Crystal	Case	Method	Remark	Site-substitution energy against elemental bulk W and Ta [eV]
W on Ta's site in amorphous Ta4N	mean over sites	RPBE on r²SCAN geometries	not checked against measurements; a learned potential made the glass	0.49